Computed values

r2SCAN predicts that orthorhombic nickel trialuminide (Pnma) (cementite structure with lattice parameters c < a < b, shear on the (110) plane in the [001] direction, remaining stresses relaxed to zero) has a relative change in shear-plane spacing at 13.1% shear strain of 0.7 %.
r2SCAN gives cubic sodium chloride (Fm-3m) (shear plane (110), shear direction [1-10], remaining stresses zero) (remark: past the first instability in r2SCAN) a relative change in shear-plane spacing at 20.1% shear strain of 6.3 %, a relative change in shear-plane spacing at 21% shear strain of 6.7 %, a relative change in shear-plane spacing at 22.4% shear strain of 7.5 %, a relative change in shear-plane spacing at 24.5% shear strain of 8.6 % and a relative change in shear-plane spacing at 28% shear strain of 10.7 %.
r2SCAN+rVV10 predicts that hexagonal molybdenum disulphide (P6_3/mmc) (2H, (0001)[1-100] shear, all other stress components relaxed) has a relative change in shear-plane spacing at 5.7% shear strain of 0.6 %, a relative change in shear-plane spacing at 6.1% shear strain of 0.7 % and a relative change in shear-plane spacing at 7% shear strain of 0.8 %.
r2SCAN predicts that TaAl3 (I4/mmm) (D022 structure, in shear on (001) along [110], other stresses relaxed) has a relative change in shear-plane spacing at 1.4% shear strain of 0.0 %, a relative change in shear-plane spacing at 3.5% shear strain of 0.1 %, a relative change in shear-plane spacing at 7% shear strain of 0.4 %, a relative change in shear-plane spacing at 10.5% shear strain of 1.0 %, a relative change in shear-plane spacing at 14% shear strain of 1.7 % and a relative change in shear-plane spacing at 17.5% shear strain of 2.6 %.
r2SCAN gives AlAs (F-43m) (in biaxial tension in (111), equal strains in the plane, free along its normal) a perpendicular strain ε_⊥ at an in-plane biaxial strain of 0.8% of -0.4 %, a perpendicular strain ε_⊥ at an in-plane biaxial strain of 2% of -0.9 %, a perpendicular strain ε_⊥ at an in-plane biaxial strain of 4% of -1.8 %, a perpendicular strain ε_⊥ at an in-plane biaxial strain of 6% of -2.5 %, a perpendicular strain ε_⊥ at an in-plane biaxial strain of 8% of -3.3 % and a perpendicular strain ε_⊥ at an in-plane biaxial strain of 10% of -3.9 %.
r2SCAN gives an ordered alloy with Be on 1 of 8 In sites in indium phosphide (F-43m) (In7BeP8 (F-43m), uncharged cell, pure shear stress on (111) along [11-2], other stresses zero) a relative change in shear-plane spacing at 1.4% shear strain of 0.0 %, a relative change in shear-plane spacing at 3.5% shear strain of -0.1 %, a relative change in shear-plane spacing at 7% shear strain of -0.1 %, a relative change in shear-plane spacing at 10.5% shear strain of -0.2 %, a relative change in shear-plane spacing at 14% shear strain of -0.3 % and a relative change in shear-plane spacing at 17.5% shear strain of -0.5 %.
r2SCAN gives cubic copper iodide (F-43m) (shear plane (111), shear direction [11-2], remaining stresses zero) a relative change in shear-plane spacing at 42% shear strain of -2.6 %, a relative change in shear-plane spacing at 45.5% shear strain of -2.9 %, a relative change in shear-plane spacing at 46.4% shear strain of -2.9 %, a relative change in shear-plane spacing at 47.2% shear strain of -2.8 % and a relative change in shear-plane spacing at 48.1% shear strain of -2.6 %.
r2SCAN predicts that Ru2Al3 (I4/mmm) (Os2Al3-type structure, in shear on (010) along [100], other stresses relaxed) (remark: past the first instability in r2SCAN) has a relative change in shear-plane spacing at 35% shear strain of 21.6 %.
r2SCAN gives cubic cadmium selenide (F-43m) (shear plane (111), shear direction [11-2], remaining stresses zero) a relative change in shear-plane spacing at 1.4% shear strain of 0.0 %, a relative change in shear-plane spacing at 3.5% shear strain of 0.0 %, a relative change in shear-plane spacing at 7% shear strain of -0.1 %, a relative change in shear-plane spacing at 10.5% shear strain of -0.1 %, a relative change in shear-plane spacing at 14% shear strain of -0.3 % and a relative change in shear-plane spacing at 17.5% shear strain of -0.6 %.
r2SCAN predicts that an ordered alloy with Si on 1 of 16 Ge sites in germanium (Fd-3m) (Ge15Si (F-43m), uncharged cell, pure shear stress on (111) along [11-2], other stresses zero) has a relative change in shear-plane spacing at 1.4% shear strain of 0.0 %, a relative change in shear-plane spacing at 3.5% shear strain of 0.0 %, a relative change in shear-plane spacing at 7% shear strain of 0.1 %, a relative change in shear-plane spacing at 10.5% shear strain of 0.2 %, a relative change in shear-plane spacing at 14% shear strain of 0.3 % and a relative change in shear-plane spacing at 17.5% shear strain of 0.4 %.
r2SCAN predicts that hexagonal osmium (P6_3/mmc) (shear plane (0001), shear direction [2-1-10], remaining stresses zero) (remark: past the first instability in r2SCAN) has a relative change in shear-plane spacing at 10.5% shear strain of 1.0 %, a relative change in shear-plane spacing at 12.2% shear strain of 1.2 %, a relative change in shear-plane spacing at 14% shear strain of 1.5 %, a relative change in shear-plane spacing at 15.6% shear strain of 1.8 %, a relative change in shear-plane spacing at 17.5% shear strain of 2.2 % and a relative change in shear-plane spacing at 21% shear strain of 3.1 %.
r2SCAN predicts that cubic purple plague (Fm-3m) (fluorite, sheared on the (001) plane in the [110] direction, all other stresses relaxed to zero) has a relative change in shear-plane spacing at 1.4% shear strain of 0.0 %, a relative change in shear-plane spacing at 3.5% shear strain of -0.2 %, a relative change in shear-plane spacing at 7% shear strain of -0.6 % and a relative change in shear-plane spacing at 10.5% shear strain of -1.0 %.